Calculated properties

r2SCAN with HSE06 band edges predicts that Sn on As's site in luzonite Ga3AlAs4 [P-43m] (an ordered alloy) (remark: a charge may not be stable; this method missed its lab check) has a donor level (+/0) above E_v of 0.11 eV and a donor ionization energy (+/0) of 1.57 eV.

DFT-HSE06 gives Tc on Al's site in alpha-Al2O3 [R-3c] (net spin 1 μB at charge -1 and 0 μB at charge -2) a double acceptor level (−/2−) above E_v of 6.84 eV and a double acceptor level (−/2−) below E_c of 1.27 eV.

G0W0 from r2SCAN + r2SCAN relaxation energies gives the point defect Ru_i in zircon (ZrSiO4) (remark: a lower state may be missing; less sure for a partly filled d or f shell; the host's gap may be too narrow; not converged with the cell's size; not checked against measurements) a transition level (0/2−) above E_v of 5.35 eV.

DFT-r2SCAN predicts that an extra Ni atom in amorphous WO3 (mean over cells' lowest sites) (remark: not checked against measurements; a learned potential made the glass; charge or spin leaves the guest in some cells) has a triple donor level (3+/2+) above E_v of 0.49 eV.

r2SCAN+rVV10 + spin-orbit coupling predicts that substitutional fluorine on the selenium sublattice of a suspended 2H-WSe2 monolayer at 2% compressive biaxial strain (remark: such values missed their lab check) has a donor level (+/0) above E_v of 0.64 eV, a donor ionization energy (+/0) of 0.78 eV, a vacuum-aligned ε(+1/0) of -4.39 eV, an acceptor ionization energy (0/−) of 1.35 eV, an acceptor level (0/−) below E_c of 0.07 eV and a vacuum-aligned ε(0/-1) of -3.67 eV.

DD-PBE0 on r2SCAN geometries predicts that an extra Ni atom in amorphous ZrO2 (mean over cells' lowest sites) (remark: not checked against measurements; a learned potential made the glass) has a triple donor level (3+/2+) above E_v of 1.07 eV, a double donor level (2+/+) above E_v of 3.59 eV and a donor level (+/0) above E_v of 4.45 eV.

HISS gives the point defect C_O in periclase (magnesium monoxide) (total magnetic moment 2 μB for q = +2 and 3 μB for q = +1) (remark: one charge is never the lowest (negative U); this method missed its lab check) a double donor level (2+/+) above E_v of 1.78 eV and a double donor level (2+/+) below E_c of 6.03 eV.

DFT-r2SCAN predicts that the (Vac_Al + Vac_N) complex in wurtzite aluminium nitride [P6_3mc] (total magnetic moment 1 μB for q = -1 and 0 μB for q = -2) (remark: this method missed its lab check) has a double acceptor level (−/2−) above E_v of 2.03 eV and a double acceptor level (−/2−) below E_c of 2.87 eV.

HISS predicts that the (Sc_Hf + H_i) complex in HfZrO4 (hafnium zirconate) [Pc] (net magnetization 1 μB (q = +1), 0 μB (q = 0), metastable geometry for q = +1) (remark: the host itself traps this carrier about as well; this method missed its lab check) has a donor level (+/0) above E_v of 1.03 eV and a donor ionization energy (+/0) of 5.47 eV.

DFT-HSE06 gives the point defect Pd_Ti in rhombohedral barium metatitanate (remark: less sure for a partly filled d or f shell; a lower state may be missing; the host's gap is unsure) a triple acceptor level (2−/3−) above E_v of 3.36 eV and a triple acceptor level (2−/3−) below E_c of 0.80 eV.

DD-RSH-CAM predicts that the point defect Er_Ce in ceria (ceric oxide) [Fm-3m] (remark: r2SCAN misplaces the host's 4f levels; this method missed its lab check) has a triple donor level (3+/2+) above E_v of 0.86 eV, a triple donor level (3+/2+) below E_c of 4.28 eV, a double donor level (2+/+) above E_v of 1.52 eV, a double donor level (2+/+) below E_c of 3.62 eV, a transition level (+/−) above E_v of 1.55 eV and a transition level (+/−) below E_c of 3.58 eV.

r2SCAN with HSE06 band edges predicts that the point defect Sb_Zn in zinc blende ZnS (remark: the host's gap may be too narrow) has a double donor level (2+/+) above E_v of 0.54 eV, a double donor level (2+/+) below E_c of 2.83 eV, a donor level (+/0) above E_v of 2.20 eV, a donor ionization energy (+/0) of 1.18 eV, an acceptor ionization energy (0/−) of 2.97 eV and an acceptor level (0/−) below E_c of 0.40 eV.